Simulation summary

Q: What does PBE give for orthorhombic NbV2Pd5Ni4 (space group Pmmn)?
A: The cell parameter a is 5.351 Å, the b lattice parameter is 12.99 Å and the unit-cell edge length c is 4.705 Å.

Q: What does PBE+U give for Na2AgFeO3 (space group P21/c)?
A: The cell parameter a is 6.213 Å, the b lattice parameter is 12.61 Å, the unit-cell edge length c is 6.167 Å and the β (conventional cell) is 118.9 °.

Q: What does PBE+U give for tetragonal KLaV2O7 (space group P4/mmm)?
A: The cell parameter a is 3.731 Å and the unit-cell edge length c is 10.75 Å.

Task: estimate the PBEsol result for monoclinic ordered Mg0.2Cd0.8O (space group Cm) (uniaxially strained by +2% along [010]).
Answer: cell parameter a 11.62 Å, b lattice parameter 3.549 Å, unit-cell edge length c 8.565 Å, ρ 6.052 g/cm³, mean nearest-neighbor separation 2.103 Å and distance from oxygen to the closest atom in its first coordination shell 1.973 Å

Q: What does PBEsol give for Pt (space group Fm-3m) (at 3 GPa)?
A: The cell parameter a is 3.903 Å, the ρ is 21.79 g/cm³, the mean nearest-neighbor separation is 2.760 Å, the distance from platinum to the closest atom in its first coordination shell is 2.760 Å, the maximum distance from Pt to its first-shell neighbors is 2.760 Å and the ΔV/V0 is -1.002 %.
Experimentally, Pt (fcc, Fm-3m) at ambient pressure has a = 3.916 Å and a density of 21.4 g/cm³ (293 K).

Q: What does PBEsol give for orthorhombic ordered Mg0.5Cd0.5F2 (space group Cmmm) (-0.5% biaxial strain parallel to (001))?
A: The cell parameter a is 6.928 Å, the b lattice parameter is 6.934 Å, the unit-cell edge length c is 3.256 Å, the ρ is 4.516 g/cm³, the mean nearest-neighbor separation is 2.032 Å and the distance from cadmium to the closest atom in its first coordination shell is 2.218 Å.

Q: What does PBE+U give for rhombohedral Ca3ScFeO6 (space group R-3c)?
A: The cell parameter a is 9.364 Å and the unit-cell edge length c is 10.86 Å.

Q: What does PBEsol give for tetragonal ordered Mg0.5Zn0.5O (space group P4/mmm) (+3% biaxial strain parallel to (001))?
A: The cell parameter a is 3.094 Å, the unit-cell edge length c is 4.138 Å, the ρ is 5.101 g/cm³, the mean nearest-neighbor separation is 2.069 Å, the distance from magnesium to the closest atom in its first coordination shell is 2.069 Å and the maximum distance from Mg to its first-shell neighbors is 2.188 Å.